Simulation summary

compound; symmetry; case; method; remark; result
AgYBaTe₃; Cmcm; T/K = 300; r2SCAN+rVV10; -; "phonon frequency below which 50% of the heat is carried for a grain size of 100 nm 38 cm⁻¹; phonon frequency below which 90% of the heat is carried for a grain size of 100 nm 98 cm⁻¹"
BaCa2WN4; Pmn21; -; DFT-r2SCAN; -; "stiffness coefficient c11 131 GPa; stiffness coefficient c12 87.7 GPa; stiffness coefficient c13 83.0 GPa; stiffness coefficient c22 98.7 GPa; stiffness coefficient c23 53.4 GPa; stiffness coefficient c33 110 GPa"
ZnBaSi₃O₈; P1̄; T/K = 300; DFT-r2SCAN; -; "phonon frequency below which 50% of the heat is carried for a grain size of 100 nm 57 cm⁻¹; phonon frequency below which 90% of the heat is carried for a grain size of 100 nm 353 cm⁻¹"
α-BaTiP₂O₈; -; -; DFT-r2SCAN; -; effective LO phonon energy ħω_LO 66 meV
Ag₃Ge₅P₆; I4̄3m; -; DFT-r2SCAN; signs depend on the cell's orientation; d14 (SHG) -16.0 pm/V
Sm₂SCl₄; C2/c; holes; r2SCAN with spin–orbit coupling; -; "thermoelectric power at 600 K and a carrier density of 1e+18 cm⁻³ 767 uV/K; thermoelectric power at 600 K and a carrier density of 1e+19 cm⁻³ 568 uV/K; thermoelectric power at 600 K and a carrier density of 1e+20 cm⁻³ 370 uV/K; thermoelectric power at 600 K and a carrier density of 1e+21 cm⁻³ 175 uV/K"
Cu₃Si; Pmmn; -; DFT-r2SCAN; -; "dν/dP of the highest-wavenumber mode 3.8 cm-1/GPa; mode gamma of the highest-energy phonon 1.96; lowest mode gamma of vibrations at 50 cm-1 or higher 1.79; modulus of volume elasticity 163 GPa"
C₆H₁₆Cl₂N₂O₃; P2₁; -; r2SCAN and r2SCAN+rVV10; -; ε(0) 5